Calculated properties

Q: What does rev-vdW-DF2 give for substitutional B at the Zr site 1.1 Å below the Si-terminated ZrSi2(021) surface (axes c < a < b, B relaxes off the site) (remark: this method missed its lab check on pure metals; metastable, as a structure with a displaced host atom lies over 1 eV lower)?
A: The substitution energy (B taken from gaseous BH3 minus 3/2 H2, Zr returned to solid Zr) is 3.43 eV.

Q: What does scalar-relativistic LDA give for the Ne + Ta system (two neutral atoms in free space) (lowest-energy state found, with respect to the isolated atoms) (remark: not checked against measurements; lacks spin-orbit coupling, which matters here)?
A: The interaction energy (2.4 Å apart) is 0.102 eV, the interaction energy (2.6 Å apart) is 0.026 eV, the interaction energy (2.8 Å apart) is -0.013 eV and the interaction energy (3 Å apart) is -0.032 eV.

Q: What does LAK on r2SCAN geometries give for a Ga atom (neighbours O at 1.89, 1.89, 1.90, 1.93 and 1.95 Å; nearest metal Ga at 2.84 Å; 5.24 Å from the defect) at interstitial H (charge 0; as a hydroxyl; nearest metals Ga at 2.1 Å, Ga at 2.5 Å, Ga at 2.6 Å, Ga at 3.0 Å and Ga at 3.0 Å) in amorphous Ga2O3 (remark: a learned potential made the glass; it may ionize in a larger cell; this form is never the stable one in HSE06)?
A: The net s spin on the atom (in its PAW sphere) is 0.004 electrons, the net p spin on the atom (in its PAW sphere) is 0.001 electrons and the net d spin on the atom (in its PAW sphere) is 0.000 electrons.

Task: estimate the ωB97X-D3(BJ) result for gaseous MoBr (name: molybdenum monobromide).
Answer: Mo-Br distance 2.433 Å

Q: What does binary-encounter-Bethe (BEB) theory on Hartree-Fock orbitals with an ωB97M-V threshold give for gaseous WCl2 (name: tungsten dichloride) (remark: not checked against measurements; Hartree-Fock's electronic state may differ from DFT's; a ground state's spin is unsure)?
A: The electron-impact ionization rate coefficient (Maxwellian electrons, kT = 2 eV) is 3.5e-16 m³/s, the electron-impact ionization rate coefficient (Maxwellian electrons, kT = 3 eV) is 2.7e-15 m³/s, the electron-impact ionization rate coefficient (Maxwellian electrons, kT = 5 eV) is 1.7e-14 m³/s and the electron-impact ionization rate coefficient (Maxwellian electrons, kT = 10 eV) is 8.5e-14 m³/s.

Task: estimate the PBE0-D3(BJ)/SMD//B3LYP-D4 result for the aqueous cleavage of the Si-O bond of SiF3-OSi(NH2)3 (a cluster model of silicon oxynitride) by OH⁻ (3 further explicit waters, etchant at 1 mol/L, associative path) (remark: this method missed its lab check).
Answer: Gibbs energy of the product complex relative to the separated reactants (25 °C) -57.4 kJ/mol

Task: estimate the PBEsol result for nitrogen impurity at the CSL Σ9 (221)[1-10] symmetric tilt boundary in fcc iridium (one solute per 0.89 nm² of boundary area) (remark: only its sign in r2SCAN was checked against measurements).
Answer: Rice-Wang change in the work of separation per solute atom (negative if embrittling) (solute at its most stable site on either fracture surface) -2.21 eV

Q: What does r2SCAN with a full core hole give for an O atom (of a hydroxyl; neighbours Zn at 2.07 Å (which has 4 O), In at 2.12 Å (5 O); H at 0.981 Å; 0.98 Å from the defect) at interstitial H (charge +1; as a hydroxyl; nearest metals Zn at 2.4 Å, In at 2.7 Å, In at 2.7 Å, In at 2.7 Å and Ga at 3.4 Å) in amorphous In-Ga-Zn oxide (In:Ga:Zn = 3:1:2) (1 eV broadening, energy scale calibrated to ZnO's measured peak) (remark: not checked against measurements; a learned potential made the glass)?
A: The peak cross-section of the O K-edge absorption (1st of 2 peaks) is 1.48 Mb and the peak cross-section of the O K-edge absorption (2nd of 2 peaks) is 0.50 Mb.